First-principles data

When Ti₄O₂PSe (P6̄m2, No. 187) is calculated with MACE-MPA-0 (machine-learned potential), the elastic constant C44 is 103.5 GPa, the Poisson's ratio (Hill average) is 0.338, the longitudinal speed of sound in a polycrystal is 7.386 km/s, the transverse speed of sound in a polycrystal is 3.658 km/s and the elastic Debye temperature is 524.2 K.